{"compound": "gas-phase abstraction Cu(iPr-amd) + OH → Cu(CH3CH(CH3)NC(CH3)NC(CH3)CH3) + H2O", "system": "iPr-amd: N,N'-diisopropylacetamidinate", "method": "ωB97M-V//ωB97X-D3(BJ)", "remark": "this method missed its lab check on transition metals' reaction enthalpies", "molar reaction enthalpy Δ_rH at T = 298 K [kJ mol⁻¹]": -146.6, "Gibbs free energy of the products relative to the reactants at 100 °C and 1 bar [kJ mol⁻¹]": -147.7, "Gibbs free energy of the products relative to the reactants at 200 °C and 1 bar [kJ mol⁻¹]": -148.6, "Gibbs free energy of the products relative to the reactants at 300 °C and 1 bar [kJ mol⁻¹]": -149.7, "Gibbs free energy of the products relative to the reactants at 400 °C and 1 bar [kJ mol⁻¹]": -150.8}
{"compound": "O vacancy near the interfaces of HfO2 over SiO2 on Si(001)", "system": "1.1 Å into the amorphous SiO2 from interface 1, the upper (001) face of Si against SiO2, total charge 0, reaction: Si-Si + HF → Si-F + H-Si", "method": "DFT (r2SCAN)", "remark": "one path at one site in one model; may include a change elsewhere in the stack; not checked against measurements", "IS energy referenced to the separated reactants, neutral site and gas-phase HF [eV]": -0.32, "energy of the transition state with respect to the neutral site plus free HF [eV]": 0.57, "E_FS relative to neutral site + HF(g) [eV]": -2.85}
{"compound": "gaseous MoCl2(OMe)", "system": "name: dichloro(methoxo)molybdenum", "method": "ωB97M-V without VV10//ωB97X-D3(BJ)", "remark": "not checked against measurements", "rotationally averaged electronic polarisability in the static limit [Å³]": 12.9}
{"compound": "CH3(ads) → CH2(ads) + H(ads) on Si-terminated CoSi2(111)", "method": "rev-vdW-DF2", "remark": "this method missed its lab check", "activation energy from the adsorbed reactant [eV]": 0.73}
{"compound": "a-InGaZnO4 cooled at a rate of 270 × 10¹² K/s", "system": "In atom (bonded to 6 O; 2.54 Å from the defect) at interstitial H (charge -1; as a hydroxyl; nearest metals Zn at 2.5 Å, In at 2.5 Å, In at 2.7 Å, Zn at 2.7 Å and Zn at 2.8 Å)", "method": "HSE06 on r2SCAN geometries", "remark": "such values missed their lab check, which had only other elements; a learned potential made the glass; the structure isn't a minimum in HSE06; it may ionize in a larger cell; metals trap two of the electrons, and in HSE06 such forms are almost never as stable as charge +1; includes a lasting rearrangement of the glass", "¹¹⁵In quadrupolar coupling constant C_Q [MHz]": -121}
{"compound": "pristine (110) facet of W", "system": "ordered monolayer of the amine C18H39N (R-NH2 → RNH2*, R = octadecyl), 4.72 molecules per square nanometre, with 1 in the computational cell", "method": "rev-vdW-DF2", "remark": "this kind of calculation missed its lab check; such tilts were far too large", "inclination of the molecular tails to the surface normal [deg]": 32}
{"compound": "Pd6LuNaO8", "space_group": "Pm-3", "system": "r2SCAN-relaxed structure", "method": "r2SCAN + spin-orbit coupling", "remark": "it has a gap, or nearly one, in some functional, so may be no metal", "specific Sharvin conductance, (001) plane [×10¹⁵ S/m²]": 0.0692, "specific Sharvin conductance, (110) plane [×10¹⁵ S/m²]": 0.0716, "specific Sharvin conductance, (111) plane [×10¹⁵ S/m²]": 0.0717}
{"compound": "bilayer SnSe2 (antiparallel, AbC AcB stacking)", "system": "under 8 GPa of vertical compressive stress, atomic planes lettered upward, capitals mark anions", "method": "DFT-LDA", "remark": "not checked against measurements", "interlayer distance between facing atomic planes [Å]": 2.204, "electrostatic potential step Δφ across the slab (vacuum above minus below) [mV]": 81.3, "interlayer shear phonon frequency with the layers treated as rigid [cm⁻¹]": 37.5, "LB mode frequency (rigid-layer approximation) [cm⁻¹]": 64.8, "difference in mean electrostatic potential at the atomic sites (upper layer minus lower) [mV]": 89.9}
{"compound": "MoSi2", "space_group": "I4/mmm", "system": "unsupported 1.17-nm-thick nanosheet with (001) faces, made, conduction along [110] at 300 K, slab of 9 atomic layers cleaved to leave Si 1.29 Å above the underlying Mo plane on each face, ordered array of 9.7 H adatoms per nm² on the upper face", "method": "DFT (r2SCAN)", "remark": "not checked against measurements", "ballistic electrical conductance per unit transverse length [G₀/nm]": 5.43, "area-normalized ballistic conductance [×10¹⁵ S/m²]": 0.359, "conductance per unit cross section relative to bulk in the ballistic limit": 3.19, "conductivity relative to bulk at the same constant relaxation time": 2.16, "ballistic conductance relative to the clean film along the same crystal direction": 1.57}
{"compound": "silanol-terminated SiO2 (α-cristobalite, (101) face) with 4.9 single ≡Si–OH sites per nm²", "system": "surface O atom (bonded to H, and to C of the adsorbate; accepting an H bond from O, donating an H bond to O; 1.3 Å above the adsorbate-free surface's top heavy atom) beside reacted COF2 (turned into CHF2O2 (with OH from the slab, on Si)), adsorbate coverage of 0.61 per nm²", "method": "r2SCAN+rVV10", "remark": "other products may be lower", "O-H bond distance [Å]": 0.98, "interatomic distance of the O-C bond (substrate to adsorbate) [Å]": 1.35, "H···O distance of the donated hydrogen bond [Å]": 1.80, "H···acceptor distance of the hydrogen bond accepted from O [Å]": 2.09}
{"compound": "H-covered Si(110)", "system": "reaction Si2H6(g) + H* → SiH3* + SiH4(g) (exchange with a surface group; the molecule's Si atom gives one of its own H atoms to the leaving group, and takes the surface's) at a surface Si atom, 1.25 nm² cell", "method": "transition-state theory on ωB97M-V//r2SCAN+rVV10", "remark": "not checked against measurements", "log10 of the gas-surface reaction rate in s⁻¹ per free site at a reactant gas pressure of 1 Torr and 400 °C": -9.0, "log10 of the gas-surface reaction rate in s⁻¹ per free site at a reactant gas pressure of 1 Torr and 600 °C": -6.2, "log10 of the gas-surface reaction rate in s⁻¹ per free site at a reactant gas pressure of 1 Torr and 800 °C": -4.4, "log10 of the gas-surface reaction rate in s⁻¹ per free site at a reactant gas pressure of 1 Torr and 1000 °C": -3.1, "base-10 logarithm of the rate constant (s⁻¹) at 400 °C, with the adsorbed state as the initial state": -1.2, "base-10 logarithm of the rate constant (s⁻¹) at 600 °C, with the adsorbed state as the initial state": 1.9}
{"compound": "Al", "space_group": "Fm-3m", "system": "(221) facet, unreconstructed (111) vicinal", "measured": "Al (Fm-3m): mean surface energy 1.08 J/m² (solid at melting point)", "method": "r2SCAN+rVV10 on rescaled PBEsol geometries", "remark": "not checked against measurements", "surface formation energy [J m⁻²]": 1.24}
{"compound": "isolated Ni⁰–Sn⁰ atom pair", "system": "lowest of the calculated electronic states", "method": "scalar-relativistic r2SCAN", "HOMO eigenvalue at an interatomic distance of 2.2 Å [eV]": -4.43}
{"compound": "alpha-quartz GeO2", "space_group": "P3_121", "system": "nearest-neighbor v_O–v_O pair, charge +1, spin 1/2, about C1 symmetry, nucleus: O with 2 Ge at 1.73 to 1.76 Å, 3.47 Å from the atom with the most spin", "method": "PBEsol on HSE06 geometries", "remark": "this charge is never the stable one", "¹⁷O isotropic hyperfine coupling constant [MHz]": -25.3, "anisotropic ¹⁷O hyperfine coupling constant b (A∥ = a + 2b) [MHz]": -8.28, "¹⁷O C_Q [MHz]": -7.03, "net unpaired spin inside the atomic Voronoi polyhedron [electrons]": 0.051}
{"compound": "one Mo atom on free-standing monolayer 1H-MoSe2 with one Se vacancy in the upper face", "method": "r2SCAN+rVV10", "remark": "not checked against measurements; the top is a crossing of two electronic states; from below, a trap on the path costs more to leave; assumes that the spin changes freely", "E_b(top→bottom) through the sheet, referenced to the landing site [eV]": 2.93, "through-layer migration barrier for an atom landing on the lower face, relative to its landing site [eV]": 0.47}
{"compound": "wurtzite AlN(0001) capacitor with Ru(0001) electrodes under short-circuit boundary conditions", "system": "8 cation planes thick, hcp Ru strained to fit the film, abrupt single-domain model", "method": "RPBE on r2SCAN+rVV10 geometries", "remark": "the same calculation in r2SCAN+rVV10 missed its lab check; sensitive to the k-mesh; includes any change in the interface's bonding", "switching-induced shift of the electron injection barrier (P away from minus toward the electrode) [eV]": -0.18}
{"compound": "wurtzite AlN", "space_group": "P6_3mc", "system": "B_Al center, charge +1, spin 1/2, about Cs symmetry, nucleus: N with 1 B at 1.53 Å and 3 Al at 1.95 to 1.99 Å, 3.18 Å from the atom with the most spin", "method": "hybrid DFT (HSE06)", "N_p↑ − N_p↓ in the atom's PAW sphere [electrons]": 0.014}
{"compound": "D011 NiAl3", "method": "hybrid DFT (HSE06)", "remark": "not checked against measurements", "specific Sharvin conductance, (111) plane [×10¹⁵ S/m²]": 0.491, "ballistic conductance per area, mean over all planes [×10¹⁵ S/m²]": 0.495}
{"compound": "aqueous [Ce(H3SiO4)(H2O)7]³⁺", "system": "square antiprismatic, singlet, ligand bound by 1 O, protonated at O ×3; ligand, in any protonation state: silicate", "method": "B3LYP-D4/C-PCM with no outer waters", "d(Ce–O_ligand) [Å]": 2.079, "shortest Ce–O_w bond distance [Å]": 2.449, "longest Ce–O(H2O) bond [Å]": 2.487}
{"compound": "2H-MoS2 (P63/mmc) substitutionally doped with niobium to 3.7×10²⁰ cm⁻³ (2% of the molybdenum sites)", "system": "layered bulk, neutral dopants in a periodic supercell, undoped r2SCAN+rVV10 lattice parameters, without SOC", "method": "LAK on r2SCAN+rVV10 geometries", "remark": "the same calculation in HSE06 missed its lab check", "m_opt (pristine host, rigid-band model, equal hole density) [m0]": 0.780, "unscreened Drude plasma frequency of the pure host with equivalent rigid-band hole doping [eV]": 0.808}
{"compound": "otherwise H-covered Ge(110)", "system": "gain peak (mostly the Ge-H stretch of GeH bonded to three Ge) in the infrared difference spectrum (after less before, reacting groups only, field normal to the surface, 20 cm-1 line width) of the step SiH3CH3(g) → SiH2CH3* + H* (at two bonded surface atoms (bare Ge and bare Ge)), 1.4 nm² cell", "method": "r2SCAN+rVV10", "remark": "not checked against measurements; this method's intensities are noisy on Si and Ge, and weak ones by twofold or more; the product may have lower forms", "height-matched single-line IR intensity gained per simulation cell [km/mol]": 26}
{"compound": "SnCu3", "space_group": "P6_3/mmc", "method": "DFT (r2SCAN)", "unit-cell edge length a [Å]": 5.5167, "lattice parameter c [Å]": 4.2626}
{"compound": "O vacancy near the interface of SiO2 on Si3N4", "system": "distance to interface 2 = 5.2 Å, in a-SiO2, Si coordination number 2", "method": "hybrid DFT (HSE06)", "remark": "one site in one model; one charge is only metastable; this method missed its lab check", "thermodynamic transition level ε(+1/0) relative to the valence band maximum of amorphous Si3N4 [eV]": -0.25, "CTL (+1/0) depth below the a-Si3N4 CBM [eV]": 4.69, "thermodynamic transition level ε(+1/0) relative to the valence band maximum of amorphous SiO2 [eV]": 2.11, "CTL (+1/0) depth below the a-SiO2 CBM [eV]": 5.36}
{"compound": "dissociation of adsorbed cyclo[CH(CH2CH3)CH2CH2CH2CH2] into cyclo[C(CH2CH3)CH2CH2CH2CH2]* and H* on Co(0001)", "method": "optB88-vdW//rev-vdW-DF2", "remark": "not checked against measurements", "ΔE_r (each adsorbed species calculated separately) [eV]": 0.66}
{"compound": "isolated Ca⁰–Ga⁰ atom pair", "system": "state: lowest found, energy reference: free atoms", "method": "scalar-relativistic ωB97M-V", "remark": "not checked against measurements", "energy relative to the separated atoms at R = 1.8 Å [eV]": 5.711, "energy relative to the separated atoms at R = 2 Å [eV]": 2.883, "energy relative to the separated atoms at R = 2.2 Å [eV]": 1.366, "energy relative to the separated atoms at R = 2.4 Å [eV]": 0.626, "energy relative to the separated atoms at R = 2.6 Å [eV]": 0.124}
{"compound": "Si_3≡Si• + F near the SiO2/Si(001) interface", "system": "Si side of interface 2, d = 0.8 Å", "method": "hybrid DFT (HSE06)", "remark": "one site in one model; the site was built around H, so may be tight; a lower structure may be missing; not checked against measurements", "passivation energy relative to F2 molecules (negative if exothermic) with the Fermi level at Si midgap [eV]": -4.77, "passivation energy with HF, releasing 1/2 H2 (negative if exothermic, Fermi level at Si midgap) [eV]": -1.86}
{"compound": "gaseous GeF2(OH)2", "method": "PBE0-D3(BJ)", "coordination bond length Ge-F, central atom to ligand [Å]": 1.710, "coordination bond length Ge-O, central atom to ligand [Å]": 1.727, "intrinsic atomic orbital charge on the central Ge [e]": 1.86, "net Bader charge on the Ge center [e]": 2.61}
{"compound": "gas-phase oxidative addition MoCp(CO)(NO) + NH3 → MoH(NH2)Cp(CO)(NO)", "method": "PBE0-D3(BJ)//ωB97X-D3(BJ) (ωB97X-V for some structures)", "remark": "the same calculation in ωB97M-V missed its lab check on transition metals' reaction enthalpies", "molar reaction enthalpy Δ_rH at T = 298 K [kJ mol⁻¹]": -47.3}
{"compound": "one Ir atom on free-standing monolayer GaSe with one Se vacancy in the upper face", "system": "at the transition state for passing through", "method": "r2SCAN+rVV10", "z coordinate relative to the sheet's mid-plane [Å]": -3.66, "net Bader charge of Ir [e]": 0.09, "shortest iridium–selenium distance [Å]": 2.43, "deformation energy, E_def, of the 2D sheet [eV]": 0.90}
{"compound": "a free-standing (001) film of 6 cation layers cut from monoclinic (P21/c) Hf0.5Zr0.5O2", "system": "Hf and Zr in alternate planes, with 2 × (O added as a peroxide) on each face per 27 Å² cell", "method": "r2SCAN+rVV10", "remark": "not checked against measurements", "vertical distance from cation layer 1 to cation layer 2, counted from the face where the vacuum level is higher [Å]": 2.634, "vertical distance from cation layer 2 to cation layer 3, counted from the face where the vacuum level is higher [Å]": 2.633, "vertical distance from cation layer 3 to cation layer 4, counted from the face where the vacuum level is higher [Å]": 2.630, "vertical distance from cation layer 4 to cation layer 5, counted from the face where the vacuum level is higher [Å]": 2.634, "vertical distance from cation layer 5 to cation layer 6, counted from the face where the vacuum level is higher [Å]": 2.625}
{"compound": "bare TiO2-terminated tetragonal SrTiO3(001)", "system": "etch step COF2(g) → COF (on 1 O and 1 Ti) + F (on 1 Ti) (COF2 breaking its C-F bond), cell area 1.21 nm²", "method": "ωB97M-V//r2SCAN+rVV10", "remark": "not checked against measurements", "reaction energy from the separated reactants to the product [eV]": -3.04}
{"compound": "O vacancy with 2 N in place of 2 O beside it near the interface of amorphous Al2O3 on bixbyite In2O3(001)", "system": "0.0 Å inside the bixbyite In2O3 layer, measured from interface 1", "method": "HISS", "remark": "one site in one model; a metastable level in HSE06; the defect moves or rebonds away from this site; includes a wider rearrangement of the stack; the same calculation in HSE06 missed its lab check", "+1/0 ionization level above the VBM of bixbyite In2O3 [eV]": 2.37}